Computed values

1. chlorine-passivated Si₀.₅Ge₀.₅(100)-2×1 surface (one Cl on each dimer atom), surface Si atom (bonded to 2 Si and Ge, and to O of the adsorbate; 3.4 Å below the adsorbate-free surface's top heavy atom) beside reacted O2 (split into 2 × O (on Si)), adsorbate coverage of 0.82 per nm²: r2SCAN+rVV10 (remark: one random arrangement of the alloy; other products may be lower) smallest bonded Si–Si distance 2.36 Å, largest bond length d(Si–Si) 2.37 Å, interatomic distance between bonded Si and Ge atoms 2.36 Å, surface–adsorbate Si–O bond length 1.64 Å